First-principles data

We ran r2SCAN on a Ga atom (with a share of the trapped electrons; neighbours O at 1.87, 1.88 and 1.93 Å; nearest metal In at 2.66 Å; 2.78 Å from the defect) at interstitial H (charge -1; as a hydroxyl; nearest metals Zn at 2.4 Å, Zn at 2.4 Å, Zn at 2.5 Å, In at 2.7 Å and Ga at 2.8 Å) in a-InGaZnO4 (remark: not checked against measurements; a learned potential made the glass; metals trap two of the electrons, and in HSE06 such forms are almost never as stable as charge +1; includes a lasting rearrangement of the glass; without the cell's charged background, about 0.2 eV higher per unit of positive charge; with the core hole its sign may differ) and found that its Ga 1s BE shift (initial state only) vs. mean Ga BE of the defect-free film is 0.29 eV and its Ga 1s binding energy shift without final-state effects, relative to the same atom in the absence of the defect is 0.49 eV.